Calculated properties

Q: What does HSE06 give for a C vacancy near the interface of nitrided SiO2 on the polar faces of 4H-SiC (1.3 Å into the 4H-SiC from interface 1, the Si face, (0001), of 4H-SiC against nitrided SiO2, at a site bonded to 4 Si) (remark: one site in one model; the defect moves or rebonds away from this site)?
A: The net spin moment, q = +2 is 0.00 μ_B and the minimum Si–Si distance across the vacancy (q = +2) is 3.07 Å.

Task: estimate the HSE06 result for Ge dangling bond back-bonded to two Ge and one O near the SiO2/Ge(001) interface (0.6 Å into the Ge from interface 1) (remark: one site in one model).
Answer: net spin moment, q = -1 0.00 μ_B, nearest-neighbor distance of the Ge atom, to O, charge state -1 1.813 Å and IAO atomic charge of Ge for the defect in charge state -1 0.37 e

Q: What does HSE06 give for oxygen vacancy with incorporated hydrogen near the interface between amorphous HfO2 and the amorphous SiO2 beneath it (5.5 Å into the amorphous SiO2 from interface 1) (remark: one site in one model; the passivant doesn't stay bonded at the defect)?
A: The net spin moment, q = +3 is 0.00 μ_B, the nearest-neighbor distance of the H atom, to O, charge state +3 is 1.017 Å and the IAO atomic charge of H for the defect in charge state +3 is 0.41 e.

Q: What does HSE06 give for a vacant Si site near the boundary between Si4O5N2 and a Si(001) substrate (3.4 Å into the Si from interface 1, at a site bonded to 4 Si) (remark: one site in one model; the defect moves or rebonds away from this site)?
A: The net spin moment, q = -3 is 1 μ_B, the minimum Si–Si distance across the vacancy (q = -3) is 2.39 Å and the Hirshfeld spin moment of the Si atom carrying the most spin, charge state -3 is 0.17 μ_B.

Q: What does HSE06 give for the Ge adatom defect in free-standing monolayer MoSe2 (2H phase) (remark: may be a broken-symmetry spin state; such sites, shapes and spins missed their lab check)?
A: The M_tot (spin only, q = -1) is 1 μ_B.

Task: estimate the HSE06 result for phosphorus substituting for germanium with added hydrogen close to the interface between GeO2 and Ge(001) (3.6 Å into the Ge from interface 1) (remark: one site in one model).
Answer: net spin moment, q = 0 0.00 μ_B

Q: What does HSE06 give for N on O's site with added H near the interface of amorphous Al2O3 on amorphous InGaZnO4 (0.2 Å into the amorphous InGaZnO4 from interface 1) (remark: one site in one model)?
A: The net spin moment, q = +2 is 0.00 μ_B.

Q: What does HSE06 give for an N vacancy near the interface of amorphous Al2O3 on amorphous Si3N4 (3.1 Å into the amorphous Si3N4 from interface 2, at a site bonded to 3 Si) (remark: one site in one model)?
A: The net spin moment, q = 0 is 1 μ_B, the minimum Si–Si distance across the vacancy (q = 0) is 2.53 Å and the Hirshfeld spin moment of the Si atom carrying the most spin, charge state 0 is 0.29 μ_B.